Calculated properties

formula; symmetry; method; bulk elastic modulus [GPa]
Rh2Y3; R-3, rhombohedral; r2SCAN meta-GGA; 80